compound	space group	functional	remark	calculated energy band gap [eV]
In2La3CsSe6	P-1	r2SCAN	-	2.05
Mg12SbTe10I	P-42m	HSE06	-	2.80
InAsSe3	Cmc21	HSE06+D3	-	1.15
ditellurium pentoxide	P21	HSE06	-	3.21
Be2SnSiAs4	Pc	HSE06	-	1.04
Zn3HgSe2S2	C2	HSE06	-	1.97
bismuth fluoride	P63/mmc	HSE06	-	5.18
Ca3V12O32B	P1	HSE06	-	1.95
W2B3	P-3m1	r2SCAN	-	0.00
SrZrSe3	Pnma	r2SCAN	-	1.13
PbLi2TeO6	R-3	HSE06	-	2.48
YK3H6	P21/c	HSE06	-	4.01
Sr16Ti6IrNbO32	P1	r2SCANh	-	1.96
In3TeSe3	R-3	HSE06	-	0.00
ReHo2B6	Pbam	r2SCAN	4f levels left out	0.00
Hg2Mg10B18O39	Cm	HSE06	-	4.96